GGA-PBEsol run on monoclinic CaMgN3P [Cm], periodic 1/1 multilayer finished: CBM effective mass = 0.39 m_e
rev-vdW-DF2 run on trigonal SSeSn [P3m1], periodic 2/2 multilayer finished: CBM effective mass = 0.29 m_e